Simulation summary

Task: estimate the r2SCAN with independent particles and HSE06's gap, at 589 nm result for cadmium cyanamide in R-3m (gap: HSE06, wavelength: 589, thickness: 500).
Answer: sub-direct-gap refractive index n(589 nm) 2.07 and optical birefringence at λ = 589 nm (provided ħω is below the direct bandgap) 0.733

Q: What does r2SCAN with independent particles and HSE06's gap, at 589 nm give for Ca2F2O2 in P-3m1 (gap: HSE06, wavelength: 589, thickness: 500)?
A: The sub-direct-gap refractive index n(589 nm) is 1.58 and the optical birefringence at λ = 589 nm (provided ħω is below the direct bandgap) is 0.076.

Q: What does r2SCAN with independent particles and r2SCAN's gap, at 589 nm give for thallium hexafluorosilicate in Fm-3m (gap: own, wavelength: 589, thickness: 500)?
A: The sub-direct-gap refractive index n(589 nm) is 1.71 and the optical birefringence at λ = 589 nm (provided ħω is below the direct bandgap) is 0.000.

Q: What does r2SCAN with independent particles and HSE06's gap, at 589 nm give for 3R-copper gallium oxide (gap: HSE06, wavelength: 589, thickness: 500)?
A: The sub-direct-gap refractive index n(589 nm) is 2.21 and the optical birefringence at λ = 589 nm (provided ħω is below the direct bandgap) is 0.274.

Q: What does r2SCAN with independent particles and HSE06's gap, at 589 nm give for LaSe4Tl in P4/n (gap: HSE06, wavelength: 589, thickness: 500)?
A: The sub-direct-gap refractive index n(589 nm) is 3.27 and the optical birefringence at λ = 589 nm (provided ħω is below the direct bandgap) is 0.445.

Q: What does r2SCAN with independent particles and HSE06's gap, at 589 nm give for KN3 in C2/m (gap: HSE06, wavelength: 589, thickness: 500)?
A: The sub-direct-gap refractive index n(589 nm) is 1.76 and the optical birefringence at λ = 589 nm (provided ħω is below the direct bandgap) is 0.831.

Task: estimate the r2SCAN with independent particles and HSE06's gap, at 589 nm result for cubic lithium sulfide (gap: HSE06, wavelength: 589, thickness: 500).
Answer: sub-direct-gap refractive index n(589 nm) 1.99 and optical birefringence at λ = 589 nm (provided ħω is below the direct bandgap) 0.000

Task: estimate the r2SCAN+rVV10 with independent particles and HSE06's gap, at 589 nm result for K3SSbSe3 in R3c (gap: HSE06, wavelength: 589, thickness: 500).
Answer: sub-direct-gap refractive index n(589 nm) 2.29 and optical birefringence at λ = 589 nm (provided ħω is below the direct bandgap) 0.099

Task: estimate the r2SCAN with independent particles and r2SCAN's gap, at 589 nm result for F6HfHg in I4/m (gap: own, wavelength: 589, thickness: 500).
Answer: sub-direct-gap refractive index n(589 nm) 1.53 and optical birefringence at λ = 589 nm (provided ħω is below the direct bandgap) 0.000

Task: estimate the r2SCAN+rVV10 with independent particles and HSE06's gap, at 589 nm result for 6H-Ba3O9SrTa2 (gap: HSE06, wavelength: 589, thickness: 500).
Answer: sub-direct-gap refractive index n(589 nm) 1.96 and optical birefringence at λ = 589 nm (provided ħω is below the direct bandgap) 0.068

Q: What does r2SCAN with independent particles and HSE06's gap, at 589 nm give for sodium tetrafluoroaurate in I4/mcm (gap: HSE06, wavelength: 589, thickness: 500)?
A: The sub-direct-gap refractive index n(589 nm) is 1.65 and the optical birefringence at λ = 589 nm (provided ħω is below the direct bandgap) is 0.118.

Task: estimate the r2SCAN+rVV10 with independent particles and HSE06's gap, at 589 nm result for CaF6Te in P1 (gap: HSE06, wavelength: 589, thickness: 500).
Answer: sub-direct-gap refractive index n(589 nm) 1.61 and optical birefringence at λ = 589 nm (provided ħω is below the direct bandgap) 0.095

Q: What does r2SCAN+rVV10 with independent particles and r2SCAN+rVV10's gap, at 589 nm give for KCu2TaS4 in P2 (gap: own, wavelength: 589, thickness: 500)?
A: The sub-direct-gap refractive index n(589 nm) is 2.64 and the optical birefringence at λ = 589 nm (provided ħω is below the direct bandgap) is 0.341.

Q: What does r2SCAN with independent particles and G0W0's gap, at 589 nm give for niobium(V) oxide in I4_1/amd (gap: G0W0, wavelength: 589, thickness: 500)?
A: The sub-direct-gap refractive index n(589 nm) is 2.35 and the optical birefringence at λ = 589 nm (provided ħω is below the direct bandgap) is 0.212.

Task: estimate the r2SCAN+rVV10 with independent particles and G0W0's gap, at 589 nm result for Br6Cs2InSc in Fm-3m (gap: G0W0, wavelength: 589, thickness: 500).
Answer: sub-direct-gap refractive index n(589 nm) 1.89 and optical birefringence at λ = 589 nm (provided ħω is below the direct bandgap) 0.000

Q: What does r2SCAN with independent particles and HSE06's gap, at 589 nm give for CaCsO4Ta in R-3 (gap: HSE06, wavelength: 589, thickness: 500)?
A: The sub-direct-gap refractive index n(589 nm) is 1.72 and the optical birefringence at λ = 589 nm (provided ħω is below the direct bandgap) is 0.030.